Crystal; Space group; Theory; Result
Ca5GaGe2; #140; DFT (r2SCAN); "nearest neighbours (Ge–Ge) 2.55 Å; nearest neighbours (Ca–Ge) 3.09 Å; nearest neighbours (Ca–Ga) 3.30 Å"
Co2ZnSn4; #166; DFT (r2SCAN); "nearest neighbours (Co–Zn) 2.50 Å; nearest neighbours (Co–Sn) 2.62 Å"
ordered Mg0.5Zn0.5Pt; #123; DFT (r2SCAN); "nearest neighbours (Mg–Pt) 2.70 Å; nearest neighbours (Pt–Zn) 2.70 Å"
KTlAsSe3; #59; r2SCAN+rVV10; "nearest neighbours (As–Se) 2.34 Å; nearest neighbours (Tl–Se) 3.27 Å; nearest neighbours (K–Se) 3.35 Å"
Cd3NpO6; #148; r2SCAN+U; "nearest neighbours (Np–O) 2.07 Å; nearest neighbours (Cd–O) 2.22 Å"
Eu3MgTa2O9; #164; DFT (r2SCAN); "nearest neighbours (Ta–O) 1.92 Å; nearest neighbours (Mg–O) 2.03 Å; nearest neighbours (Eu–O) 2.80 Å"
Cu3AgAl2; #15; DFT (r2SCAN); "nearest neighbours (Cu–Cu) 2.53 Å; nearest neighbours (Ag–Al) 2.62 Å"
LiYMo2O8; #2; DFT (r2SCAN); "nearest neighbours (Mo–O) 1.71 Å; nearest neighbours (Li–O) 1.92 Å; nearest neighbours (Y–O) 2.30 Å"
KMg6(P3O10)(P2O7)2; #11; DFT (r2SCAN); "nearest neighbours (P–O) 1.50 Å; nearest neighbours (Mg–O) 2.00 Å; nearest neighbours (K–O) 2.71 Å"
Ce2Co4GeP3; #115; DFT (r2SCAN); "nearest neighbours (Co–P) 2.26 Å; nearest neighbours (Co–Ge) 2.30 Å; nearest neighbours (Ce–Co) 2.99 Å"
Sc7SnS5; Cmcm; DFT (r2SCAN); "nearest neighbours (Sc–S) 2.52 Å; nearest neighbours (Sc–Sn) 2.92 Å"
Tl2MoBr4Cl2; C2/m; r2SCAN+U+rVV10; "nearest neighbours (Mo–Cl) 2.37 Å; nearest neighbours (Mo–Br) 2.53 Å; nearest neighbours (Tl–Cl) 3.31 Å"
LaMnCoGe2; #119; DFT (r2SCAN); "nearest neighbours (Co–Ge) 2.47 Å; nearest neighbours (Mn–Ge) 2.47 Å; nearest neighbours (La–Ge) 3.23 Å"
CaIn2; Imma; DFT (r2SCAN); "nearest neighbours (In–In) 2.88 Å; nearest neighbours (Ca–In) 3.38 Å"
PdP4; C2/c; DFT (r2SCAN); "nearest neighbours (P–P) 2.19 Å; nearest neighbours (Pd–P) 2.40 Å"
V3GaC; #63; DFT (r2SCAN); "nearest neighbours (V–C) 2.00 Å; nearest neighbours (V–Ga) 2.57 Å"
SrYAgSeS2; Cmcm; DFT (r2SCAN); "nearest neighbours (Ag–S) 2.49 Å; nearest neighbours (Ag–Se) 2.62 Å; nearest neighbours (Y–S) 2.79 Å; nearest neighbours (Sr–Se) 3.06 Å"
Rb2LiPbBr5; #36; r2SCAN+rVV10; "nearest neighbours (Li–Br) 2.44 Å; nearest neighbours (Pb–Br) 2.92 Å; nearest neighbours (Rb–Br) 3.33 Å"
Zr2Co3Sn2; #160; DFT (r2SCAN); "nearest neighbours (Zr–Co) 2.64 Å; nearest neighbours (Co–Sn) 2.65 Å"
Y3RhAg2In3; P-62m; DFT (r2SCAN); "nearest neighbours (Rh–In) 2.78 Å; nearest neighbours (Ag–In) 2.93 Å; nearest neighbours (Y–Rh) 3.06 Å"
BaSrCa2Pt; #123; DFT (r2SCAN); "nearest neighbours (Ca–Pt) 2.89 Å; nearest neighbours (Ba–Pt) 3.09 Å; nearest neighbours (Ba–Sr) 4.09 Å"
C14H12CdN8S2; #15; r2SCAN+rVV10; "nearest neighbours (C–H) 1.08 Å; nearest neighbours (C–N) 1.17 Å; nearest neighbours (C–C) 1.39 Å; nearest neighbours (C–S) 1.63 Å; nearest neighbours (Cd–N) 2.29 Å"
Al2C; #194; DFT (r2SCAN); nearest neighbours (Al–C) 2.07 Å
YMgO; #64; DFT (r2SCAN); "nearest neighbours (Y–O) 2.24 Å; nearest neighbours (Mg–Mg) 2.86 Å"